First-principles data

Within r2SCAN+rVV10, a shorted capacitor of wurtzite Al0.67Sc0.33N (0001) between Mo(110) electrodes (8 cation planes thick, ordered alloy with zigzag chains of the rarer cation, bcc Mo strained to fit the film, abrupt single-domain model, with Hf in place of all the outermost cations at its top interface, polarized away from the top interface, at the interface that the polarization points toward) (remark: not checked against measurements) is found to have a 2D density of Al(film)···Mo(electrode) close contacts of 19.3 per nm², a shortest Al(film)–Mo(electrode) distance of 2.74 Å, a mean interfacial bond length between film Al and electrode Mo of 3.00 Å, a 2D density of Sc(film)···Mo(electrode) close contacts of 15.7 per nm², a shortest Sc(film)–Mo(electrode) distance of 2.78 Å and a mean interfacial bond length between film Sc and electrode Mo of 3.43 Å.